Computed values

* Rb2CrTiCl6 (C2/m, monoclinic): r2SCAN+U+rVV10 (remark: the magnetic order is undecided) lead of parallel spins over the best other order -111 meV per magnetic atom
* GdBrCl (R3m, rhombohedral): r2SCAN+rVV10 (remark: the magnetic order is undecided) lead of parallel spins over the best other order 1 meV per magnetic atom